Calculated properties

Calculations on SnSi₂ [Imma, No. 74] with optB86b-vdW yield a D(E) averaged from about 0.2 eV below to about 0.2 eV above E_F of 0.433 states/eV per atom.
With HISS, we obtain for Cu₆AlSn [P6̄m2, No. 187] (at the lattice parameters of Cu₆InSn) a D(E) averaged from about 0.2 eV below to about 0.2 eV above E_F of 0.233 states/eV per atom.
Calculations on La₂CoNiCu₂Si₄ [P4mm, No. 99] with WC (remark: doubtful) yield a D(E) averaged from about 0.2 eV below to about 0.2 eV above E_F of 0.547 states/eV per atom.
Calculations on YRu3AlSb [P-6m2] with revTPSS (remark: doubtful) yield a D(E) averaged from about 0.2 eV below to about 0.2 eV above E_F of 0.886 states/eV per atom.